Computed values

Task: estimate the PBEsol result for ScTaO4 (space group Cmmm) (+2% uniaxial strain along [010]).
Answer: E_strained − E_unstrained 3.644 meV/atom and uniaxial stress (+ tensile, − compressive) 5.143 GPa

Q: What does MACE-MPA-0 (machine-learned potential) give for V7Cr6 (space group R-3m) (+4.5% biaxial strain in the (0001) plane, other dimensions held)?
A: The E_strained − E_unstrained is 57.09 meV/atom and the average in-plane stress (σxx + σyy)/2 (tensile > 0) is 13.95 GPa.

Task: estimate the MACE-MPA-0 (machine-learned potential) result for Ni4SnSb (space group P4mm) (+1.5% shear strain between [001] and [110]).
Answer: E_strained − E_unstrained 0.139 meV/atom and σ_shear 0.211 GPa

Q: What does GAM give for In5P3Sb2 (space group Imm2) (+4.5% biaxial strain in the (001) plane, other dimensions held)?
A: The E_strained − E_unstrained is 32.95 meV/atom and the average in-plane stress (σxx + σyy)/2 (tensile > 0) is 3.464 GPa.